compound  space group  system  functional  remark  result
InGaZnO₄:Ti (R3m, 25% substitution on the Zn site, [Ti] = 3.1×10²¹ cm⁻³)  -  crystal with Ga and Zn in separate layers, periodic array of neutral dopants, at the undoped r2SCAN lattice, site symmetry m, no spin-orbit coupling  LAK on r2SCAN geometries  not checked against measurements; another form is close in energy, and other methods may prefer it  Fermi energy measured from the bottom of the conduction band for rigid filling of the undoped host bands with as many electrons 1.952 eV; rigid-band density of states at the Fermi level of the undoped host at the same electron concentration 3.4e+21 per eV per cm³
zinc-blende GaP  -  Si_Ga–V_P pair, charge +1, spin 1/2, about Cs symmetry, nucleus: Si with 3 P at 2.29 Å, part of the defect and with the most spin  PBEsol on HSE06 geometries  this charge is never the stable one  site spin magnetisation (Voronoi-cell integration) 0.327 electrons
TiSi₂  No. 70  randomly distributed substitutional Ga on Si sites, 2.9 per 100 lattice sites, or 4% of the Si sites  r2SCAN on PBEsol geometries  -  estimated relative weight of Ti states in the Fermi-level PDOS 82 %; estimated relative weight of Si states in the Fermi-level PDOS 16 %; estimated relative weight of Ga states in the Fermi-level PDOS 2 %
Si(100)-(2×1):H,NH₂ with one of each on every dimer and all NH₂ along the same edge of the row  -  C atom (bonded to 3 H and C; one of 3 alike) of intact adsorbed GaEt3, coverage 0.85 per nm²  r2SCAN on r2SCAN+rVV10 geometries  -  net Bader charge of the carbon atom in the ground state 0.04 e; QTAIM charge of C in the presence of the core hole, including the hole's charge -1.08 e; gain in QTAIM electron population of the adsorbate due to the core hole (exaggerates the charge transfer) 0.07; max–min spread in initial-state C 1s chemical shifts among like atoms 0.13 eV
gaseous Ti(CH3)Cp2Cl  -  -  ωB97X-D3(BJ)  -  dipole moment μ 3.89 D
first transition state in the aqueous oxidation of the Ge-Ge bond of Ge(OGeH3)(GeH3)2-GeH3 (a cluster model of germanium under its native oxide) by peracetic acid  -  3 further explicit waters, etchant at 1 mol/L, multistep oxidation; at this point: Ge-O forms  ωB97M-V/SMD//B3LYP-D4  -  Wiberg index of the scissile Ge–Ge bond to the leaving group 0.96; intrinsic atomic orbital partial charge on the central germanium atom 0.38 e; IAO partial charge of the leaving germanium atom 0.31 e; Ge-O WBO (bond being formed) 0.05
single Bi atom adsorbed on Pd(111)  -  -  PBEsol  the same calculation in r2SCAN+rVV10 missed its lab check on metal adatoms  adsorption energy referenced to the isolated gas-phase atom (negative if bound) -4.701 eV
α-Al₂O₃  No. 167  Cl_O–Ga_Al pair, charge 0, spin 1/2, about C1 symmetry, nucleus: O with 3 Al at 1.81 to 1.93 Å, 2.42 Å from the atom with the most spin  r2SCAN on HSE06 geometries  this charge is never the stable one  ¹⁷O CQ 2.13 MHz; site spin magnetisation (Voronoi-cell integration) 0.035 electrons
Be/Zr co-doped zinc-blende GaN (8.33% Be and 8.33% Zr, as fractions of cation sites)  -  stress-free, one quasi-random Ga40Be4Zr4N48 cell  r2SCAN+rVV10  -  V per cation 22.66 Å3
(101)-oriented alpha-cristobalite SiO₂ with 4.9 Q3 Si-OH surface sites per nm²  -  band of the O-H stretch of hydrogen-bonded OH bonded to Si (one mode per cell) at the reacting site after the step O-SiMe3* + AlMe2(OiPr) → O-AlMe(OiPr)* + SiMe4 (earlier: SiMe3(NMe2) binds at O-H and loses NMe2 as HNMe2), 1.6 nm² cell  PBEsol  not checked against measurements; the product may have lower forms  IR band intensity per simulation cell (electric field along the surface normal) 560 km/mol
reaction Ru(dmbd)(CO)3* → Ru(dmbd)(CO)2* + CO* on Al-terminated RuAl(100) precovered with 4.3 C2H5 per nm²  -  1.61 nm² cell, dmbd: 2,3-dimethylbutadiene  harmonic transition-state theory on RPBE//rev-vdW-DF2  the saddle has no imaginary mode on a rigid slab; may be too fast, as any rise to the separated fragments isn't counted; the reactant is unbound in this method, so this means little  log10 of the forward rate constant in s⁻¹ at 200 °C -23.0; log10 of the forward rate constant in s⁻¹ at 300 °C -17.3; log10 of the forward rate constant in s⁻¹ at 400 °C -13.3
monoclinic HfO₂  No. 14  Ce_Hf, with the pure elements as reservoirs  HSE06  a hybrid suits this metal reservoir poorly; not checked against measurements  E_form (EF at midgap) 0.64 eV; equilibrium charge state for a mid-gap Fermi level 0.00 e; formation energy E_f of the defect with charge 0 for a Fermi level at the top of the valence band 0.64 eV; formation energy E_f of the defect with charge -1 for a Fermi level at the top of the valence band 4.27 eV
Te-doped BP (F-43m, 3.12% of P sites substituted, 1.3×10²¹ cm⁻³)  -  periodic array of neutral dopants, at the undoped r2SCAN lattice, no spin-orbit coupling  TASK on r2SCAN geometries  the same calculation in HSE06 missed its lab check  EF − E_VBM 1.737 eV; optical (conductivity) effective mass of electrons 0.389 m_0; unscreened plasma energy ħω_p 2.18 eV
the reaction cyclo[CH2CH2CHCHCH]* → CpH* + H* on Si-terminated Mo5Si3(110)  -  -  RPBE//rev-vdW-DF2  not checked against measurements  ΔE of reaction with adsorbates at infinite separation -0.17 eV
F elimination from adsorbed SiF₂CH₃ to adsorbed SiFCH₃ on Si-terminated ZrSi₂(021) (lattice axes c < a < b)  -  -  optB88-vdW//rev-vdW-DF2  the same calculation in rev-vdW-DF2 missed its lab check  forward barrier Ea,fwd, referenced to the adsorbed reactant 1.09 eV
ligand release Al(N(CH₃)₂)I2* → AlI₂* + N(CH₃)₂* on the Al-terminated D023 ZrAl₃(110) slab  -  -  rev-vdW-DF2  this method missed its lab check  forward barrier Ea,fwd, referenced to the adsorbed reactant 0.65 eV; TS energy vs. gas-phase reactant -2.20 eV
adsorbate-free (101̄0) surface of wurtzite-type ZnO  -  reaction Ti(OiPr)4 → Ti(OiPr)3* + OiPr* (dissociative adsorption), 1.34 nm² cell  r2SCAN+rVV10  not checked against measurements  precursor-state adsorption energy before reaction (negative = bound) -3.75 eV; ΔE_rxn from the separated reactants to the product -2.89 eV; product energy referenced to the separated reactants, at the energetically preferred site found -3.63 eV
H₃PO₄ attack on a Si(OH)₂F-OSi(OH)₃ cluster representing SiO₂ with Si–O bond rupture in aqueous medium  -  6 further explicit waters, etchant at 1 mol/L, associative path  LC-ωPBE-D3(BJ)/SMD//B3LYP-D4  this method missed its lab check  ΔG(separated reactants → reactant complex) at 25 °C 3.1 kJ/mol; G_rel of the 1st TS (forming Si–O bond, 25 °C, zero at separated reactants) 32.2 kJ/mol; ΔG(INT1, adduct) at 25 °C relative to separated reactants 19.6 kJ/mol; Gibbs free energy of the second transition state (H transfer) relative to the separated reactants at 25 °C 53.0 kJ/mol; Gibbs free energy of the second intermediate (adduct) relative to the separated reactants at 25 °C 53.5 kJ/mol; Gibbs free energy of TS3 (Si-O bond cleavage) relative to the separated reactants at 25 °C 56.8 kJ/mol
gaseous NbBr  -  name: niobium monobromide  G0W0@ωB97X-D3(BJ)//ωB97X-D3(BJ)  not checked against measurements  EB of occupied level 7 (numbered from the HOMO, degenerate levels grouped) 11.3 eV; EB of occupied level 8 (numbered from the HOMO, degenerate levels grouped) 22.9 eV; EB of occupied level 9 (numbered from the HOMO, degenerate levels grouped) 37.8 eV; EB of occupied level 10 (numbered from the HOMO, degenerate levels grouped) 39.0 eV
β-Si3N4(0001) with 6.0 NH2 and 6.0 NH per nm²  -  band of the N-C stretch of CH2 bonded to C and N (mixed with the C-C stretch of CH3 bonded to C; rock of CH3 bonded to C; the lower in wavenumber of 2 such; one mode per cell) at the reacting site before the step N-Hf(NH2)(NEtMe)2* + NH3 → N-Hf(NH2)2(NEtMe)* + HNEtMe (earlier: Hf(NEtMe)4 binds at N-H and loses NEtMe as HNEtMe, then NH3 replaces the grafted group's NEtMe with NH2, releasing HNEtMe), 1.5 nm² cell  PBEsol  not checked against measurements  IR band intensity per simulation cell (electric field along the surface normal) 1.3 km/mol
protonolysis reaction VCl₄ + (CH₃)₃CNH₂ → V((CH₃)₃CNH)Cl₃ + HCl in the gas phase  -  -  r2SCAN-D4//ωB97X-D3(BJ)  the same calculation in ωB97M-V missed its lab check on activation energies  enthalpy of the doublet transition state relative to the separated reactants at 298 K 23.6 kJ/mol
non-crystalline Nb₃Al  -  melt-quenched  r2SCAN on PBEsol geometries  not fully relaxed; a learned potential made the glass  rough Nb-derived fraction of the atom-projected DOS at the Fermi level 98 %; rough Al-derived fraction of the atom-projected DOS at the Fermi level 2 %
conversion of adsorbed O₃ to adsorbed O₂ plus adsorbed oxygen on Rh(111) covered beforehand by 1.3 hfac per nm²  -  1.57 nm² cell, hfac: hexafluoroacetylacetonate  r2SCAN+rVV10//rev-vdW-DF2  the same calculation in rev-vdW-DF2 missed its lab check on clean surfaces' barriers; no saddle, as the path falls straight to the products; the slab's lower magnetic state isn't used; a reactant or product has no intact minimum  E_max(proposed path) − E(separately adsorbed products) 2.57 eV; energy of the highest point on the proposed path relative to the gas-phase reactant -3.21 eV
alpha-GaN  -  B_Ga–O_N pair, charge +1, Cs symmetry, local vibrational mode: the 8th highest of 10, in a phonon gap  r2SCAN  its lab check passed, but had no case like this  mode frequency (harmonic) 431 cm⁻¹; harmonic local-mode frequency with boron-10 substituted for the defect's boron-11 atom 436 cm⁻¹